## formation of adsorbed Cp and H from adsorbed cyclopentadiene on the Ni2Al3(10-11) slab terminated by aluminum
rev-vdW-DF2 results
remark: not checked against measurements
reaction energy at infinite separation of the adsorbed species: -0.13 eV

## reaction of adsorbed 1-dimethylamino-2-propoxide with H2O2* to form adsorbed 1-dimethylamino-2-propanol and OOH* on Cu(111), Hdmap: 1-dimethylamino-2-propanol, dmap: 1-dimethylamino-2-propoxide
rev-vdW-DF2 results
remark: not checked against measurements
reaction energy at infinite separation of the adsorbed species: 0.19 eV

## CH3C(CH2)OH* → CH3C(CH)OH* + H* on Ir(100)
rev-vdW-DF2 results
remark: not checked against measurements
reaction energy at infinite separation of the adsorbed species: -0.33 eV

## CH2CHCH* → CH2CHC* + H* on Pt(111)
optB88-vdW//rev-vdW-DF2 results
remark: not checked against measurements
reaction energy at infinite separation of the adsorbed species: -0.01 eV

## reaction Ru(acac)2(CO)2* + H* → Ru(acac)(CO)2* + Hacac* on Al/Ru-terminated RuAl(110), Hacac: acetylacetone (enol), acac: acetylacetonate
r2SCAN+rVV10//rev-vdW-DF2 results
remark: this method puts whole depositions too far uphill; the slab's lower magnetic state isn't used
reaction energy at infinite separation of the adsorbed species: -0.47 eV

## CHCC(O)CHCHCC* → CHCCCHCHCC* + O* on Rh(100)
RPBE//rev-vdW-DF2 results
remark: not checked against measurements
reaction energy at infinite separation of the adsorbed species: 0.14 eV

## clean Ta(110), reaction Ti(NMe2)3* → Ti(NMe2)2* + NMe2* (further dissociation; following Ti(NMe2)4 → Ti(NMe2)3* + NMe2*; the grafted Ti is bonded to three Ta of the surface), surface supercell of 1.23 nm²
RPBE//r2SCAN+rVV10 results
remark: not checked against measurements; the starting surface has a lower form
reaction energy to the product at the most stable site found: 0.42 eV

## the reaction HfH(cyclo[CCHCHCHCH])(NH)Cl* → HfH(NH)Cl* + cyclo[CCHCHCHCH]* on Hf/N-terminated HfN(100)
r2SCAN+rVV10//rev-vdW-DF2 results
remark: this method puts whole depositions too far uphill
reaction energy at infinite separation of the adsorbed species: 0.98 eV